anatase titania in I4₁/amd, #141, substitutional Cr on the Ti site, overall spin moment 2 μB when the defect charge is +2, 1 μB when it is +1 / DD-r2SCAN (remark: the same atoms are lower as another defect; the spin is unsure; the host also self-traps holes; such values missed their lab check) / vertical photoionization energy for hole emission from charge state +2 2.29 eV
monoclinic hafnia in P2₁/c, #14, pair made of interstitial Li and substitutional Ti on the Hf site, overall spin moment 1 μB when the defect charge is +2, 0 μB when it is +1 / HSE06 (remark: the same atoms are lower as another defect; the host also self-traps holes; such energies were too low in their lab check) / vertical photoionization energy for hole emission from charge state +2 1.52 eV
HfZrO4 in Pc, Sr on Hf's site, net spin 2 μB at charge +2 and 1 μB at charge +1 / HISS (remark: the same atoms are lower as another defect; the host also self-traps holes; such values missed their lab check) / vertical photoionization energy for hole emission from charge state +2 2.54 eV
monoclinic ZrO2 in P21/c, Sn on Zr's site, net spin 1 μB at charge +1 and 0 μB at charge 0 / DD-r2SCAN (remark: the host also self-traps holes; such values missed their lab check) / vertical photoionization energy for hole emission from charge state +1 1.99 eV